{"compound": "tetragonal Ir1 O4 W1", "space_group": "I41md", "system": "neutral antisite Ir on the W sublattice, 24-atom cell, from the pure elements", "method": "r²SCAN+SOC", "remark": "doubtful: it includes the strain energy of another functional's geometry", "formation energy [eV]": 2.46}
{"compound": "InGa3As2Sb2", "space_group": "Fmm2", "method": "r2SCAN", "formation energy [eV/atom]": -0.30}
{"compound": "ScAlIn2O6", "space_group": "R3", "method": "SevenNet-l3i5 (machine-learned potential)", "formation energy [eV/atom]": -2.36}
{"compound": "hexagonal Ge1 Pd6 Si2", "space_group": "P-6", "method": "MACE-MPA-0 (machine-learned potential)", "volume [Å³/atom]": 14.8}
{"compound": "(001)-oriented monoclinic cadmium hafnate surface", "space_group": "C2/m", "system": "21.2 Å film", "method": "PBE", "mean distance to the nearest neighbour [Å]": 2.070, "distance between the film's outermost nuclei [Å]": 18.74, "shortest distance between two atoms [Å]": 1.897}
{"compound": "gold", "system": "neutral C in an interstitial position, 27-atom cell", "method": "rVV10", "remark": "doubtful: the k-mesh, or the interpolation on it, may be too coarse", "density of states within about 0.4 eV of the Fermi level [states/eV per atom]": 0.347}
{"compound": "HfSTe", "space_group": "P3m1", "system": "sheet, 2 layers", "method": "vdW-DF-C09", "work function [eV]": 4.84}
{"compound": "LiBeAs", "space_group": "P4/nmm", "system": "(100) surface, 7.5 Å film", "method": "HSE06@PBE", "electron affinity [eV]": 2.52}
{"compound": "(11-20)-oriented trigonal Al2 As2 Ga1 P1 surface", "space_group": "P3m1", "system": "5.9 Å film", "method": "r2SCAN", "electron affinity [eV]": 5.02}
{"compound": "NbSiC2", "space_group": "Pm", "system": "Ta substituting for Nb (site 1 of 5), 20% Ta", "method": "PBEsol", "density of states within about 0.4 eV of the Fermi level [states/eV per atom]": 0.315}
{"compound": "(110)-oriented tetragonal C1 Hf1 N1 Nb1 surface", "space_group": "P4/mmm", "system": "11.2 Å film", "method": "PBE", "mean distance to the nearest neighbour [Å]": 2.194, "distance between the film's outermost nuclei [Å]": 9.274, "shortest distance between two atoms [Å]": 2.093}
{"compound": "(0001)-oriented 4H-germanium surface", "system": "13.1 Å film, hydrogen-capped", "method": "vdW-DF-C09", "ionization potential [eV]": 4.32}
{"compound": "trigonal In1 S2 Ta1", "space_group": "P3m1", "system": "S-site Br, 1 in 18", "method": "PBEsol", "density of states within about 0.4 eV of the Fermi level [states/eV per atom]": 0.330}
{"compound": "(001)-oriented α-cristobalite silicon dioxide surface", "system": "8.8 Å film", "method": "LDA", "ionization potential [eV]": 8.39, "expt.": "SiO2 (amorphous): ionisation energy = 9.4 eV"}
{"compound": "monoclinic Ge3 N8 Si2 Sn1", "space_group": "Pm", "system": "neutral Ge-site vacancy (site 2 of 3), 28-atom cell, from the pure elements", "method": "PBE+D3", "remark": "doubtful: it includes the strain energy of another functional's geometry", "formation energy [eV]": 8.16}
{"compound": "(010)-oriented monoclinic Ir1 Pt1 Si2 surface", "space_group": "P21/m", "system": "7.1 Å film", "method": "SCAN", "density of states within about 0.2 eV of the Fermi level [states/eV per atom]": 0.407}